Calculated properties

When Si on In's site next to Zr on In's site in bixbyite In2O3 (Ia-3) is calculated with r²SCAN, the pair binding energy for Si_{In}^+ + Zr_{In}^+ → (Si_{In}–Zr_{In})^2+ (energy cost of separating the pair) is -0.11 eV. We ran r²SCAN on a self-trapped hole in Ga4TiO8 (C2/m) and found that its self-trapping energy E_ST is 0.85 eV, its energy level above the valence band maximum is 2.10 eV, its lattice deformation energy is 1.25 eV and its hopping barrier is 0.34 eV.